Mg₃PI₃ (space group Pm) was studied in HSE06 hybrid DFT, where its calculated band gap Eg equals 3.26 eV. Ni (space group Pm-3n) was studied in HSE06 hybrid DFT, where its calculated band gap Eg equals 0.00 eV. Measurements on Ni (phase not stated) find a band gap of 0 eV (a metal, no gap). Within HSE06 hybrid DFT, BaSrLaRuO₆ (space group R3) (-1.5% uniaxial strain parallel to [11-20]) (remark: not the ground state) is found to have a calculated band gap Eg of 2.29 eV. Within HSE06 hybrid DFT, Ti₂WPd₃Ge₃ (space group Amm2) is found to have a calculated band gap Eg of 0.00 eV. Ca₂BiI (space group R-3m) was studied in SCAN0, where its calculated band gap Eg equals 2.53 eV. BeGaAlTe₄ (space group I-4) (biaxially strained by +0.8% in the (001) plane) was studied in HSE06 hybrid DFT, where its calculated band gap Eg equals 1.79 eV. Within CAM-B3LYP, wurtzite BeO (space group P63mc) is found to have a calculated band gap Eg of 13.10 eV. Experimentally, it has a band gap of 10.5 eV. Lu₃Al (space group Pm-3m) was studied in HSE12s, where its calculated band gap Eg equals 0.00 eV.